Crystal, Space group, Case, Theory, Remark, Result
the gas-phase reaction BMe2(NEtMe) → BMe2 + NEtMe, -, -, r²SCAN-D4//PBE0-D3(BJ), not checked against measurements, bond dissociation enthalpy at 298 K 473.8 kJ/mol
amorphous In-Zn oxide (In:Zn = 1:1), -, "H atom (neighbours In at 1.96 Å (which has 5 O), In at 2.01 Å (5 O), In at 2.39 Å (5 O); nearest O at 2.57 and 2.76 Å) at an O vacancy holding two H (charge +2; as one H on metal and a hydroxyl; the missing O was bonded to 4 In; nearest metals In at 2.0 Å, In at 2.1 Å, In at 2.4 Å, In at 2.6 Å and In at 3.5 Å)", LAK on r²SCAN geometries, "such values missed their lab check, which had only other elements; a learned potential made the glass", quadrupole coupling C_Q of ²H 0.047 MHz; field-gradient asymmetry η 0.34
V_O near the a-HfO₂/a-In₃GaZn₂O₈ interface, -, "1.2 Å into the amorphous HfO2 from interface 2, total charge +1, reaction: H in the O vacancy → the vacancy + H on a nearby anion", r²SCAN + harmonic transition-state theory, one path at one site in one model; only H's modes are counted; no tunnelling; not checked against measurements, "kinetic isotope effect on the forward rate, hydrogen over deuterium (at 125 °C) 1.9; kinetic isotope effect on the forward rate, hydrogen over deuterium (at 400 °C) 1.6"
the first transition state in the aqueous cleavage of the Si-N bond of Si(OH)3-NHSiF3 (a cluster model of silicon nitride) by acid hydrolysis with H3O⁺, -, "3 further explicit waters, etchant at 1 mol/L, associative path; at this point: Si-O forms", ωB97M-V/SMD//B3LYP-D4, -, Si-N Wiberg bond order (bond to the leaving group) 0.49; intrinsic atomic orbital charge on the central Si 1.91 e; intrinsic atomic orbital charge on the leaving N -1.01 e; Si-O Wiberg bond order (forming bond) 0.08
a 2-atom Mo cluster on bare AlN(10-10), -, lowest heaped or upright form, r²SCAN+rVV10, -, shortest Mo-Mo distance within the cluster 2.05 Å; shortest distance to a surface N atom 2.34 Å; net Bader charge on the cluster 0.31 e; net Hirshfeld spin moment on the cluster 0.8 μB; adhesion energy against the free cluster frozen in this shape (positive if bound) 2.30 eV
SiO₂-covered Si(111), -, O atom (bonded to 2 Si at 1.64 to 1.67 Å with an angle of 139°; 0.6 Å into the amorphous SiO2 from the interface) in a stack, HSE06 ΔSCF, atoms' shifts narrowly missed their lab check; one small model of the interface, core-level O 1s binding-energy shift (relative to the mean line inside the amorphous SiO2) -1.08 eV
"wurtzite CoO(0001) with 5.7 bridging OH per nm² (a model of cobalt's native oxide) versus methylated amorphous SiO2 (a model of SiOCH), with 2.8 Si-CH3 and 1.4 OH per nm²", -, "initial uptake of bis(ethylcyclopentadienyl)ruthenium with no inhibitor, precursor at 10 Pa", transition-state theory on HSE06-D3(BJ)//r²SCAN+rVV10 (no better than guessing on published processes), "r2SCAN+rVV10 missed its lab check on sticking probabilities; first steps on ideal surfaces, not a film's selectivity; one patch of a glass that a learned potential made; the slab may have a lower form; this approach missed its lab check on selectivity; uptake on SiOCH may be too high; uptake on oxidised Co may be too high", log10 of the uptake rate on oxidised Co over that on SiOCH (250 °C) 12.1; log10 of the uptake rate on oxidised Co over that on SiOCH (350 °C) 9.5
the gas-phase dissociation MoH(CO)2⁺ → MoH(CO)⁺ + CO, -, -, ωB97M-V//ωB97X-D3(BJ), not checked against measurements; a ground state's spin is unsure, dissociation energy at 0 K 1.22 eV
"CSL Σ3 asymmetric tilt grain boundary (552)/(112), common axis [11̄0], in fcc iridium", -, -, PBEsol, the same calculation in r2SCAN missed its lab check, grain boundary energy 0.813 J/m²
Cu3Al, Pmmn, "jump of one host Al atom into a neighboring Al vacancy, 4.19 Å jump with fractional vector -1, 0, 0, with the a axis shorter than b", PBEsol, not checked against measurements, energy barrier 4.04 eV
amorphous InGaZnO4 (cooled at 270 K/ps), -, "O atom (bonded to 3 In and 1 Ga; 2.65 Å from the defect) at an O vacancy holding one H (charge -1; as H on metal; the missing O was bonded to 1 In, 1 Ga and 1 Zn; nearest metals Zn at 1.6 Å, In at 2.0 Å, Ga at 2.5 Å, Zn at 3.1 Å and Zn at 3.5 Å)", HSE06 on r²SCAN geometries, "such values missed their lab check; a learned potential made the glass; it may ionize in a larger cell; metals trap two of the electrons, and in HSE06 such forms are almost never as stable as charge +1; includes a lasting rearrangement of the glass", quadrupole coupling C_Q of ¹⁷O -2.96 MHz
(2×2)-O_hcp/Ru(0001) at θ_O = 0.25, -, "surface O atom (bonded to 2 Ru, and to Si of the adsorbate; 0.6 Å above the adsorbate-free surface's top heavy atom) beside intact adsorbed SiCl2, coverage 0.99 per nm²", r²SCAN on r²SCAN+rVV10 geometries, a bond of the surface opens, "Bader charge of O (ground state) -1.31 e; Bader charge of O (with the core hole, counting its charge) -0.87 e"
amorphous phase of In-Ga-Zn-O with 1:1:4 cation stoichiometry, -, "Ga atom (bonded to 4 O; 3.81 Å from the defect) at interstitial H (charge +1; as a hydroxyl; nearest metals Zn at 2.3 Å, Zn at 2.4 Å, Zn at 2.4 Å, Zn at 2.6 Å and Zn at 2.7 Å)", r2SCAN, "not checked against measurements; a learned potential made the glass; includes a lasting rearrangement of the glass; without the cell's charged background, about 0.2 eV higher per unit of positive charge; with the core hole its sign may differ", initial-state Ga 1s binding-energy shift (relative to its element's mean in the defect-free film) 0.13 eV; initial-state Ga 1s binding-energy shift (relative to the same atom without the defect) -0.02 eV
oxygen vacancy in a stack of a-Ta₂O₅ between two TiN(001) electrodes, -, "9.0 Å from the electrode's outer plane at interface 1, in the amorphous Ta2O5, at a site bonded to 3 Ta, 8.6×10¹³ per cm²", LAK, one site in one model; only metastable here; includes a wider rearrangement of the stack; not checked against measurements, "formation energy at the electrode's Fermi level (against O2 molecules) 5.56 eV; scavenging energy to move this site's O into the electrode (negative if favourable) (on an inner site of the electrode's N, which is pushed towards the interface or into it) 6.11 eV; scavenging energy to move this site's O into the electrode (negative if favourable) (in a vacancy of N that the electrode already has) 0.94 eV; energy to move this site's O to the nearer interface (negative if favourable) 2.13 eV"
LuSi, Cmcm, Lu-Si divacancy, PBEsol + transition-state theory with r²SCAN vibrations, the same calculation in r2SCAN missed its lab check on diffusion in compounds; a lower path may exist, log10 of the defect's own diffusion coefficient in cm²/s at 300 °C (along a) -15.8
CHCHCHCHC adsorbed on Si-terminated C54-TiSi2(111), -, -, RPBE//rev-vdW-DF2, the same calculation in rev-vdW-DF2 missed its lab check; the surface itself rearranges, formation energy (against CH4(g) and H2(g)) 6.88 eV
amorphous SiO2 with 4.1 OH per nm², -, "reaction O-H* + MoO2Cl2 → O-MoO2Cl* + HCl at a full inhibitor layer of bis(dimethylamino)dimethylsilane (bound by SiMe2(NMe2)2 + H* → SiC4H12N* + C2H7N; 2.1 per nm²), less one molecule per cell,, 1.45 nm² cell, gas at 10 Pa", transition-state theory on rev-vdW-DF2//r²SCAN+rVV10, not checked against measurements; a higher saddle may lie on the way; an unconfirmed saddle; one patch of a glass that a learned potential made; the reference layer relaxed to a lower form; the slab has a lower form; with estimated vibrations, "log10 of the net rate per site in s⁻¹, ignoring competing reactions (250 °C) -3.2; log10 of the net rate per site in s⁻¹, ignoring competing reactions (400 °C) -2.7; log10 of the net rate per site in s⁻¹, ignoring competing reactions (550 °C) -2.3"
"H-transfer step from adsorbed N₂H₄ to the Rh(111) surface, N₂H₄* → NH₂NH* + H*", -, -, rev-vdW-DF2, this method missed its lab check, activation barrier from the adsorbed reactant 0.83 eV; energy of the transition state relative to the gas-phase reactant -0.73 eV
"aqueous YCl₂(H₂O)-OY(OH)₂(H₂O) + HF₂⁻ reaction (Y–O cleavage, Y₂O₃ cluster model)", -, "3 further explicit waters, etchant at 1 mol/L, a path on which the metal first binds the new group", ωB97M-V/SMD//B3LYP-D4, "this method missed its lab check; includes the metal's uptake of water; the metal may hold too few waters; forms with a further bridge, which can be much lower, were left out", "Gibbs energy of the third intermediate relative to the separated reactants (with the bond whole and a new group other than water on the metal, 25 °C) -135.5 kJ/mol; Gibbs energy of the fourth transition state relative to the separated reactants (Y-O breaks, 25 °C) -120.6 kJ/mol; Gibbs energy of the product complex relative to the separated reactants (25 °C) -126.2 kJ/mol"
HfO2, Pca21, "vacancy of Hf, net spin 0 μB at charge -2 and 1 μB at charge -3, in a metastable form at charge -3", HISS, "a lower electronic state was found; one charge is never the lowest (negative U); one vibration describes it poorly; from an extrapolated curve; such barriers missed their lab check, and real ones can be far lower", classical capture barrier from the configuration-coordinate curves (electron capture at charge -2) 0.08 eV; Marcus capture barrier (electron capture at charge -2) 0.00 eV; Marcus capture barrier (hole capture at charge -3) 0.17 eV
"Cl- and NH-capped β-Si₃N₄(0001) (6.0 and 6.0 sites/nm², respectively)", -, "reaction Cl* + aniline → NHPh* + HCl, 1.50 nm² cell", optB88-vdW//r²SCAN+rVV10, r2SCAN+rVV10 missed its lab check on barriers, activation barrier (from the adsorbed state) 1.69 eV; transition-state energy (relative to the separated reactants) 1.18 eV
bare W(110), -, "reaction Hf(NMe2)4 → C8H23HfN4* + H* (by C-H scission; Hf(NMe2)4 = tetrakis(dimethylamido)hafnium) at a full inhibitor layer of 1,3-diisopropylimidazol-2-ylidene (bound by IiPr → C9H15N2* + ½ H2; 1.3 per nm²), 1.48 nm² cell, gas at 10 Pa", transition-state theory on r²SCAN+rVV10, not checked against measurements; with estimated vibrations, Arrhenius activation energy of the reaction from the adsorbed state (250 °C) 0.45 eV; log10 of the prefactor of the reaction from the adsorbed state in s⁻¹ (250 °C) 8.5; log10 of the rate constant of the reaction from the adsorbed state in s⁻¹ (250 °C) 4.1; log10 of the reverse rate constant in s⁻¹ (250 °C) -1.1; log10 of the reaction probability per collision (250 °C) -5.4
Ruddlesden-Popper Ba3Ti2O7, -, "stress-free, space group Fmm2, the ideal Ruddlesden-Popper cell's axes a ≤ b, single domain at 0 K and fixed strain", LDA, "the same calculation in r2SCAN+rVV10 missed its lab check; functionals disagree over twofold along one direction; functionals disagree on how polar it is; the cell is polar, so this may be a frozen ferroelectric's response", lowest principal static permittivity 27.4; middle principal static permittivity 196; highest principal static permittivity 311
antipolar o-Hf₀.₅Zr₀.₅O₂ (Pbca) with Si substituted at 6.25% of the cation sites, -, "clamped to the polar phase's (111) plane at -1% biaxial strain, in its own lowest orientation, one quasi-random Hf15Zr15Si2O64 cell", r²SCAN+rVV10, not checked against measurements, energy relative to the polar Pca21 film 11.0 meV per formula unit
H-terminated Si(001)-2×1 (except at the reaction site), -, "reaction F* + H* → HF(g) (recombinative desorption) at the two atoms of one dimer (Si-F and Ge-H), 2.36 nm² cell", r²SCAN+rVV10, this method missed its lab check on barriers, "activation barrier 2.55 eV; reverse barrier (from the adsorbed products) 0.02 eV; overall barrier (largest rise from any state to a later one, desorption included) 2.87 eV"
clean α-Al₂O₃(0001) slab, -, "O atom (in C5H7O2; bonded to C, and to Al of the surface; accepting an H bond from O; one of 2 alike) of reacted acetylacetone (enol) (split into C5H7O2 (on Al) and H (on O)), coverage 0.73 per nm²", PBEsol ΔSCF on r²SCAN+rVV10 geometries, other products may be lower, "core-level O 1s binding energy (from the vacuum level of the adsorbate-free surface, calibrated to one measured line) 537.48 eV; core-level O 1s binding-energy shift (relative to the substrate's own line) 2.02 eV"
the product complex of the gas-phase ligand exchange RuF5 + Zn(C2H5)2 → Ru(C2H5)F4 + Zn(C2H5)F, -, quartet, ωB97X-V, spin-contaminated, F-Zn distance (shorter additional bond between the two reactants) 1.95 Å; F-Zn Mayer bond order (shorter additional bond between the two reactants) 0.40; F-Zn distance (longer additional bond between the two reactants) 2.00 Å; F-Zn Mayer bond order (longer additional bond between the two reactants) 0.34; total Hirshfeld charge on the first reactant's atoms -0.78 e; net spin population on the first reactant's atoms 2.10
HF + GeH(OH)(SiH₃)₂ reaction yielding H₂ + GeF(OH)(SiH₃)₂ in water, -, "undissociated molecules at 1 mol/L in pure water, no explicit solvent", r²SCAN-D4/SMD//B3LYP-D4, checked against only a few measurements; the continuum hydrates HF too weakly, Gibbs energy of reaction at 25 °C -52.6 kJ/mol
gaseous SeI2, -, name: selenium diiodide, B2GP-PLYP-D3(BJ)//ωB97X-D3(BJ), not checked against measurements, vertical ionization energy 8.41 eV; adiabatic ionization energy 8.42 eV; adiabatic electron affinity 2.47 eV
CoSi₂, Fm3̄m, rhodium at the silicon position, PBEsol, not checked against measurements, "formation energy relative to that of Rh's most stable site (extreme Co-rich limit, where a native defect costs no energy) 1.36 eV; formation energy relative to that of Rh's most stable site (extreme Si-rich limit, where a native defect costs no energy) 2.64 eV; formation energy relative to that of Rh's most stable site (chemical potentials midway between their two extremes) 2.00 eV"
isolated system of one neutral nitrogen atom and one neutral hafnium atom, -, "lowest electronic state found, spin-unrestricted", scalar-relativistic r²SCAN, -, expectation value of S² (0.2 Å apart) 0.75; expectation value of S² (0.25 Å apart) 0.75; expectation value of S² (0.3 Å apart) 0.75; expectation value of S² (0.35 Å apart) 0.75; expectation value of S² (0.4 Å apart) 0.75; expectation value of S² (0.45 Å apart) 3.76
Al(CH₃)₂ClI* → Al(CH₃)₂Cl* + I* on the Al-terminated Al₃Ta(110) surface, -, -, harmonic transition-state theory on optB88-vdW//rev-vdW-DF2, "the same calculation in rev-vdW-DF2 missed its lab check on barriers; an earlier saddle may be higher; only an estimate, as no saddle converged", "log10 of the forward rate constant in s⁻¹ (200 °C) 10.2; log10 of the forward rate constant in s⁻¹ (300 °C) 10.4; log10 of the forward rate constant in s⁻¹ (400 °C) 10.5; log10 of the backward rate constant in s⁻¹ (300 °C, per site at unit coverages) 8.9"